r2SCAN meta-GGA run on scandium indium tungsten nitride ScInW2N6 (Pm, no. 6) finished: lowest zone-center optical phonon frequency (negative if imaginary) = 56.92 cm⁻¹
SevenNet-0 (machine-learned potential) run on intermetallic Co2FeSn3 (Cmmm, no. 65) (remark: not the ground state) finished: lowest zone-center optical phonon frequency (negative if imaginary) = 63.52 cm⁻¹